According to r2SCAN on r2SCAN+rVV10 geometries, an F atom (bonded to Cl, and to Hf of the surface) of intact adsorbed ClF3 on fluorinated (001) surface of monoclinic HfO₂ with a bridging F coverage of 7.6 nm⁻² (coverage 0.95 per nm²) (remark: one of several forms of this termination; the surface is metastable, as it has a lower form; at best metastable, as a reacted form is lower) has a Bader atomic charge q(F) in the electronic ground state of -0.55 e.